First-principles data

| formula | symmetry | case | theory | result |
|---|---|---|---|---|
| Ag2HgGeSe3Te | Cm | - | HSE06 | calculated largest energy gap near the Fermi level 0.422 eV; calculated energy separation between the highest filled and lowest empty states 0.422 eV |
| Ba2GaAsP | Pmmn | (100) facet, slab thickness = 4.3 Å | WC | mean density of states in a window of roughly ±0.2 eV centred on EF 0.848 states/eV per atom |